Within DFT-HSE06, an O vacancy near the interface of amorphous Al2O3 on amorphous InGa3Zn2O8 (4.0 Å into the amorphous Al2O3 from interface 2, at a site bonded to 3 Al) (remark: one site in one model; one charge is only metastable; the defect moves or rebonds away from this site; a lower structure may be missing; this method missed its lab check; includes rebonding) is found to have a vertical level above valence band of amorphous InGa3Zn2O8 (charge +1 to +2) of 0.47 eV and a mass-weighted displacement ΔQ between the charge states (+2/+1) of 18.1 amu^½ Å.

Within DFT-HSE06, near-interface oxygen vacancy in a-HfO2/a-InGa3Zn2O8 (interface 2, depth 2.0 Å into a-HfO2, 3 hafnium neighbors) (remark: one site in one model; one charge is only metastable; a charge may be bound only by the small cell; this method missed its lab check) is found to have a vertical level above valence band of amorphous InGa3Zn2O8 (charge 0 to +1) of 2.96 eV, a relaxation energy after the vertical transition (charge 0 to +1) of 0.88 eV and a mass-weighted displacement ΔQ between the charge states (+1/0) of 6.2 amu^½ Å.